First-principles data

With PBEsol, we obtain for the band of the antisymmetric C-H stretch of CH3 bonded to N (the higher in wavenumber of 2 such; one mode per cell) at the reacting site after the step O-HfCl3* + MeNH2 → O-HfCl2(NHMe)* + HCl (earlier: HfCl4 binds at O-H and loses Cl as HCl) on (101)-oriented alpha-cristobalite SiO2 with 4.9 Q3 Si-OH surface sites per nm² (1.6 nm² per periodic cell) (remark: another conformer than in r2SCAN+rVV10; the product may have lower forms) a mean length of the stretching bonds of 1.101 Å.